First-principles data

We ran CAM-B3LYP on monoclinic CuAg₂C₃N₃SeS₂ (Cm) (remark: doubtful: it includes the strain energy of another functional's geometry) and found that its mixing energy relative to CuAg₂C₃N₃S₃ and CuAg₂C₃N₃Se₃ in the Cm structure is -1.806 meV/atom.